PBE0-D3(BJ) run on the gas-phase reaction Hf(NMe2)4 → Hf(NMe2)3 + NMe2 (remark: not checked against measurements) finished: bond dissociation enthalpy at 298 K = 374.2 kJ/mol, reaction entropy at 298 K and 1 bar = 181 J/(mol K)
CCSD(T)//PBE0-D3(BJ) run on gas-phase reaction YCl2(OMe) → YCl2 + OMe (remark: not checked against measurements) finished: bond dissociation enthalpy at 298 K = 495.9 kJ/mol
PBE0-D3(BJ) run on gas-phase reaction Co(C2Me2)(CO)2(NO) → Co(CO)2(NO) + butyne, C2Me2: 2-butyne, butyne: 2-butyne (remark: this method missed its lab check; the functionals disagree widely) finished: bond dissociation enthalpy at 298 K = 91.8 kJ/mol, reaction entropy at 298 K and 1 bar = 166 J/(mol K)
PBE0-D3(BJ) run on the gas-phase reaction W(NH2)5 → W(NH2)4 + NH2 (remark: not checked against measurements; a ground state's spin is unsure) finished: bond dissociation enthalpy at 298 K = 333.2 kJ/mol, reaction entropy at 298 K and 1 bar = 151 J/(mol K)
ωB97M-V//PBE0-D3(BJ) run on gas-phase reaction RuCp(allyl)(CO) → Ru(allyl)(CO) + Cp (remark: not checked against measurements; unsure, as CCSD(T) disagrees) finished: bond dissociation enthalpy at 298 K = 425.7 kJ/mol, Gibbs energy of reaction at 298 K and 1 bar = 358 kJ/mol, Gibbs energy of reaction at 500 K and 1 bar = 312 kJ/mol, Gibbs energy of reaction at 700 K and 1 bar = 267 kJ/mol
r²SCAN-D4//PBE0-D3(BJ) run on the gas-phase reaction GaH2(CF3) → GaH2 + CF3 (remark: not checked against measurements) finished: bond dissociation enthalpy at 298 K = 284.3 kJ/mol
PBE0-D3(BJ) run on the gas-phase reaction SnF3Cl → SnF3 + Cl finished: bond dissociation enthalpy at 298 K = 343.7 kJ/mol, reaction entropy at 298 K and 1 bar = 135 J/(mol K)
r²SCAN-D4//PBE0-D3(BJ) run on gas-phase reaction TiMe4 → TiMe3 + Me finished: bond dissociation enthalpy at 298 K = 262.1 kJ/mol
ωB97M(2)//PBE0-D3(BJ) run on gas-phase reaction W(CO)5(PH3) → W(CO)5 + PH3 (remark: this method missed its lab check) finished: bond dissociation enthalpy at 298 K = 173.1 kJ/mol
PBE0-D3(BJ) run on gas-phase reaction MoF4 → MoF3 + F finished: bond dissociation enthalpy at 298 K = 430.4 kJ/mol, reaction entropy at 298 K and 1 bar = 128 J/(mol K)
CCSD(T)//PBE0-D3(BJ) run on gas-phase reaction Ge(SiH3)Cl3 → GeCl3 + SiH3 finished: bond dissociation enthalpy at 298 K = 301.1 kJ/mol
ωB97M(2)//PBE0-D3(BJ) run on gas-phase reaction SiH3(NSi2H6) → SiH2(NSi2H6) + H, NSi2H6: disilylamido finished: bond dissociation enthalpy at 298 K = 384.3 kJ/mol